SnNb₂S₆ (space group C2/m), nanosheet, 1L / PBE+D3(BJ) / average nearest-neighbor distance: 2.506 Å / distance between the outermost atomic planes: 3.866 Å / cell length a: 3.203 Å / cell parameter along the b axis: 20.09 Å
Ta₂O₅ (space group Cmmm) / GGA-PBE (remark: doubtful: it includes the strain energy of another functional's geometry) / E_f: -3.0 eV/atom; vs lab value: Ta2O5 (β): formation enthalpy = -489 kcal/mol, or -3.029 eV/atom (powder, 298.15 K, combustion bomb calorimetry)
In₂GaAsP₂ (space group Cc), Sn replacing In (next to 1 As and 3 P), 25% Sn doping / r²SCAN / cell length a: 7.181 Å / cell parameter along the b axis: 12.45 Å / lattice constant c: 7.168 Å / average distance from the dopant site to its 4 nearest neighbors: 2.643 Å / per-atom volume change ΔV/V0: 2.437 %
Ru₂PSb (space group Pmn2₁) / PW91 / electronic DOS in a window of about ±0.2 eV centered on the Fermi energy: 0.546 states/eV per atom